First-principles data

a free-standing (110) film of 8 cation layers cut from tetragonal (P42/nmc) Hf0.5Zr0.5O2, indexed on a 3.6 × 3.6 × 5.2 Å cell, Hf and Zr in alternate planes, in-plane lattice relaxed, with areas as cut, bare by r2SCAN+rVV10 (remark: not checked against measurements) => mean d(M–O_2c) at the surface 2.02 Å, mean Bader charge of 2-coordinate oxygen at the surface -1.27 e, mean d(M–O_3c) at the surface 2.11 Å, mean Bader charge of 3-coordinate oxygen at the surface -1.33 e, mean d(M–O_4c) at the surface 2.23 Å, mean Bader charge of 4-coordinate oxygen at the surface -1.34 e